Calculated properties

Crystal  Case  Method  Remark  Result
polar orthorhombic (Pca21) ZrO2 with Ti on 6.25% of the cation sites  (001) film at +2% biaxial strain, one quasi-random Zr30Ti2O64 cell, uniform polarization reversal with the polar and spacer layers swapping roles  DFT-LDA  not checked against measurements; probably an upper bound  switching barrier 11.8 meV per formula unit
w-ZnO:Be with Be at 25% of cation sites  stress-free, single Zn36Be12O48 special quasirandom structure, collective polarization reversal through the hexagonal-BN-like intermediate  DFT-LDA  not checked against measurements  switching barrier 196.9 meV per formula unit; energy of the reversed state relative to the start, with the dopants left in place -2.7 meV per formula unit; spontaneous polarization (half the charge switched along c) 95.5 μC/cm²
polar orthorhombic (Pca21) HfO2  (001) film at -2% biaxial strain, uniform polarization reversal through the tetragonal structure  r2SCAN+rVV10  not checked against measurements  switching barrier 90.6 meV per formula unit; spontaneous polarization (half the charge switched along c) 60.4 μC/cm²
w-AlN:La with La at 16.7% of cation sites  (0001) film with εxx = εyy = -1% in the film plane, one Al40La8N48 SQS supercell, all dipoles reversed together via the layered hexagonal structure  r2SCAN+rVV10  not checked against measurements  switching barrier 468.1 meV per formula unit; energy of the reversed state relative to the start, with the dopants left in place 11.2 meV per formula unit; spontaneous polarization (half the charge switched along c) 126.7 μC/cm²